DFT results

compound; space group; system; functional; result
tetragonal TaTiO4; I4_1md, No. 109; -; PW91; D(E) averaged from about 0.4 eV below to about 0.4 eV above EF 0.492 states/eV per atom
tetragonal SnTiSrBaO6; I-4, No. 82; -; DFT (r2SCAN); "GH 101.7 GPa; E_Hill 254.7 GPa; highest phonon frequency at q = 0 for the cell used in the calculation 791.4 1/cm; Poisson's ratio νH in the Hill approximation 0.252; polycrystalline longitudinal sound velocity 7.029 km s⁻¹; transverse acoustic velocity vT in polycrystalline form 4.046 km s⁻¹"
tetragonal lithium gallate(110) surface; P4/mmm, No. 123; 6.4 Å thin film; DFT (r2SCAN); IP 5.87 eV
B20 nickel monosilicide(001) surface; P2_13, No. 198; 4.5 Å thin film; DFT (r2SCAN); surface energy 1.03 J/m²